[scalar-relativistic r2SCAN] pair of neutral As and Sn atoms in vacuum, different orbitals for different spins, lowest state found: expectation value of the S² operator with the atoms 0.7 Å apart = 0.76, expectation value of the S² operator with the atoms 0.8 Å apart = 0.75, expectation value of the S² operator with the atoms 0.9 Å apart = 0.75, expectation value of the S² operator with the atoms 1 Å apart = 0.75, expectation value of the S² operator with the atoms 1.1 Å apart = 0.75, expectation value of the S² operator with the atoms 1.2 Å apart = 0.75
[scalar-relativistic r2SCAN] an isolated pair of neutral Br and Re atoms, lowest electronic state found, spin-unrestricted: expectation value of the S² operator with the atoms 0.35 Å apart = 2.01, expectation value of the S² operator with the atoms 0.4 Å apart = 2.01, expectation value of the S² operator with the atoms 0.45 Å apart = 2.02, expectation value of the S² operator with the atoms 0.5 Å apart = 2.05, expectation value of the S² operator with the atoms 0.6 Å apart = 2.02, expectation value of the S² operator with the atoms 0.7 Å apart = 2.01